With DFT (r2SCAN), we obtain for NaLiWO4 (R3) an ε(0) of 4.7.
With v2-sregTM, we obtain for Li substituting for Ga (5-fold site) in Sr2MgGa3Al4 (C222) (1 in 9) a density of states within about 0.4 eV of the Fermi energy of 0.291 states/eV per atom.
With DFT (r2SCAN), we obtain for a neutral missing yttrium atom (13-fold site) in Y5Ru4Ga (P4/mmm) (40-atom cell, from the pure elements) a formation energy E_f of 3.38 eV.
With DFT-PBEsol, we obtain for Ca4GeTe2S3 (C2) (remark: doubtful) an electron band mass of 0.46 m_0.
With hybrid DFT (HSE06), we obtain for ZrTiAs (I4/mmm) (remark: doubtful: it includes the strain energy of another functional's geometry) a ΔEf of -1.14 eV atom⁻¹.
With DFT (r2SCAN), we obtain for BaGa (P63/mmc) a V/N of 36.2 Å3/atom.
With hybrid DFT (HSE06), we obtain for tin replacing gallium (site 2 of 2) in ordered Ga0.375Al0.625P (Amm2) (1 in 6) a calculated largest Eg near the Fermi energy of 2.159 eV and a calculated HOMO-LUMO energy gap ΔEHL of 0.000 eV.
Calculations on Ti4AgIn3 (I4/mmm) with r²SCAN+SOC yield a density of states within about 0.4 eV of the Fermi energy of 0.955 states/eV per atom.
Calculations on the eta-uranium trioxide(100) surface (13.0 Å film) with hybrid DFT (HSE06) yield an electron affinity of 4.21 eV.
With TM, we obtain for In4Al4PNAs6 (I-42m) a calculated band gap of 0.46 eV.
With optB88-vdW, we obtain for Ta8Nb2C7S (Cc) (far pair) a density of states within about 0.4 eV of the Fermi energy of 0.369 states/eV per atom.
With DFT (r2SCAN), we obtain for MgPb2SnSe4 (P-1) a calculated largest Eg near the Fermi energy of 0.589 eV and a calculated HOMO-LUMO energy gap ΔEHL of 0.589 eV.
With mBEEF, we obtain for the Pb2Cd2SnSe5(100) surface (R-3m) (10.7 Å film) (remark: doubtful: it includes the strain energy of another functional's geometry) a surface energy σ of 0.32 J m-2.
Calculations on zirconium replacing hafnium (3-fold site) in Hf4Bi2SbP (P-3m1) (25% Zr) with WC yield a density of states within about 0.4 eV of the Fermi energy of 0.332 states/eV per atom.
Calculations on Hf3Zr2WSi6C12 (P31m) with DFT (r2SCAN) yield a density of states within about 0.4 eV of the Fermi energy of 0.241 states/eV per atom and a mixing enthalpy with respect to P3m1 HfZrSi2C4 and P3m1 HfWSi2C4 of -4.458 meV per atom.
With DFT-PBEsol, we obtain for gallium replacing silicon (site 1 of 10) in ordered Ge0.5Si6.5C (Cm) (1 in 26) a density of states within about 0.4 eV of the Fermi energy of 0.162 states/eV per atom.
With DFT (LDA), we obtain for a (111) surface slab of Y6Al2C (about 11 Å thick (on the ordered crystal's own axes)) a density of states within about 0.2 eV of the Fermi energy of 0.741 states/eV per atom.
With DFT (r2SCAN), we obtain for a neutral N vacancy (site 2 of 4) in NbW2AlN4 (Pm) (32-atom cell) a density of states within about 0.4 eV of the Fermi energy of 0.311 states/eV per atom.
With DFT-PBEsol, we obtain for CrIr2Rh (I4/mmm) a total magnetic moment per atom of 0.23 Bohr magnetons per atom.
Calculations on W4Ir4MnCo7 (Cm) (far pair) with DFT (r2SCAN) yield an a of 10.44 Å, a cell length b of 8.522 Å, a unit cell dimension c of 9.232 Å and a shortest Mn–Mn distance of 5.252 Å.
With hybrid DFT (HSE06), we obtain for a neutral hafnium-on-tellurium antisite defect in a sheet of Hf2SiAsTe2 (54-atom cell) a density of states within about 0.4 eV of the Fermi energy of 0.224 states/eV per atom.
Calculations on the (001) surface of CaPtSi (P213) (9.5 Å film) with DFT-PBEsol yield a density of states within about 0.2 eV of the Fermi energy of 0.589 states/eV per atom.
With hybrid DFT (HSE06), we obtain for ZrAu2Ga (Fm-3m) a calculated band gap of 0.00 eV.
Calculations on CoNi5Cu10 (Cmmm) with EAM (force field) yield a transverse acoustic velocity vT in polycrystalline form of 2.732 km/s and a θD^el of 401.7 K.